crystal	system	method	remark	BE(Hf 4f7/2) relative to E_vac of the surface prior to adsorption (single-line experimental calibration) [eV]
aminated (001)-oriented monoclinic HfO2 with surface densities of 3.8 nm⁻² for bridging NH2 and 3.8 nm⁻² for bridging OH	surface Hf atom (bonded to 5 O and N, and to Cl of the adsorbate; 1.2 Å below the adsorbate-free surface's top heavy atom) beside reacted HCl (split into Cl (on Hf) and H (on O)), surface coverage 0.95 nm⁻²	r²SCAN ΔSCF on r²SCAN+rVV10 geometries	its lab check passed, but had no case like this; the surface is metastable, as it has a lower form; its calibration, in a metal, may not carry over; other products may be lower; less sure for a transition metal in a compound	20.99